B2GP-PLYP-D3(BJ)//ωB97X-D3(BJ) run on gas-phase dissociative ionization e⁻ + InMeCl → InCl + CH3⁺ + 2 e⁻ (remark: not checked against measurements) finished: thermochemical reaction threshold ΔE(0 K) = 10.26 eV